Simulation summary

HSE03 gives a (100) slab of In3AsSb2 in I-4m2 (slab thickness = 9.2 Å) an E_vac − E_VBM of 4.89 eV. PBE gives a (11-20) slab of WMoN2 in P3m1 (slab thickness = 7.2 Å) a work function φ of 3.93 eV. PBE gives In substituting for Zn (site 2 of 2) in HgZnSe2 in P3m1 (1 in 8) an a-axis length of 4.270 Å, a unit-cell edge length c of 14.09 Å, an average nearest-neighbor distance at the 4-coordinate dopant site of 2.695 Å and a ΔV/V (per-atom volumes) of 2.483 %. SevenNet-0 (machine-learned potential) gives Ti3CN2 in P-3m1 a formation energy per atom of -1.52 eV/atom. PBEsol gives a (11-20) slab of ZrTaC2 in R-3m (slab thickness = 9.6 Å) a calculated bandgap energy of 0.00 eV. rVV10 predicts that Br substituting for Se (Br(Se)) in 2H-WSe2 (1/16 substitution) has an a-axis length of 3.348 Å, a unit-cell edge length c of 13.20 Å, an average nearest-neighbor distance at the 3-coordinate dopant site of 2.690 Å and a ΔV/V (per-atom volumes) of -0.102 %. r2SCAN gives Ni2AgSn in R-3m (under +1.6% of biaxial strain in the (111) plane) a mean density of states in a window of roughly ±0.4 eV centred on EF of 0.570 states/eV per atom. PET-OMat-S (machine-learned potential) gives FeRu3Zn2Ge2 in I4mm a formation energy per atom of -0.05 eV/atom. rVV10 gives NbMo3Se8 in Pmm2 a formation energy per atom of -0.64 eV/atom. EAM (force field) predicts that L12 Ag3Au in Pm-3m has a bulk modulus K of 113 GPa. PBEsol gives a (100) slab of ZrPtGe2 in Pmn21 (slab thickness = 4.1 Å) an average nearest-neighbour interatomic distance of 2.628 Å, a slab thickness d between the centres of the outermost atoms of 2.906 Å and a shortest interatomic distance d_min of 2.594 Å. r²SCAN+rVV10 gives ZrWN2 in P-6 (remark: doubtful: it includes the strain energy of another functional's geometry) a formation energy per atom of -1.23 eV/atom. BLYP gives a neutral vacant Mg site (Va(Mg)) in MgZn2O3 in P63mc (48-atom supercell) a total magnetic moment per cell of 1.957 μB and a maximum site-projected spin moment of 0.462 μB. LDA predicts that a neutral vacant Hf site (Va(Hf)) (site 1 of 2) in Hf3ZrO8 in Amm2 (24-atom host supercell, chemical potentials taken from the elemental phases) (remark: doubtful: it includes the strain energy of another functional's geometry) has a ΔEf of 17.77 eV. rev-vdW-DF2 predicts that a (10-10) slab of hexagonal InN (slab thickness = 9.3 Å) has an E_vac − E_VBM of 5.40 eV. GFN1-xTB (tight binding) predicts that In3GaN4 in P-43m has a shear modulus (VRH average) of 35.85 GPa, a Hill Young's modulus EH of 93.65 GPa, an enthalpy of mixing ΔH_mix from the F-43m end members GaN and InN of -39.70 meV per atom, a Poisson's ratio from the Hill-averaged bulk and shear moduli of 0.306, a theoretical Vickers hardness (Hv, empirical model) of 5.413 GPa and a polycrystalline longitudinal sound velocity of 4.594 km/s.